Task: estimate the DFT-PBEsol result for Ga2AlAs3 in I-4m2 (+1% isotropic strain within the (001) plane).
Answer: lowest optical phonon at the zone centre (negative if imaginary) 73.55 cm⁻¹, mean lattice thermal conductivity at 300 K 29.20 W/(m K), lattice thermal conductivity across the c axis at 300 K 32.00 W/(m K) and mean lattice thermal conductivity at 300 K with a single isotope of each element 29.60 W/(m K)

Q: What does DFT-HSE06 give for BeCd3Te3Se in R3m?
A: The theoretical band gap is 1.86 eV.